Calculated properties

compound	system	functional	remark	Ru 3d5/2 relative binding energy (substrate line set to zero) [eV]
clean RuAl(110) surface	surface Ru atom (bonded to H, 6 Al and 4 Ru, and to C and N of the adsorbate; 0.2 Å above the adsorbate-free surface's top heavy atom) beside reacted Ta(NMe2)5 (split into C8H24N4Ta (on Al and Ru), C2H5N (on Al and Ru) and H (on Ru)), coverage 1.00 per nm²	PBEsol ΔSCF on r²SCAN+rVV10 geometries	its lab check passed, but had no case like this; other products may be lower	0.86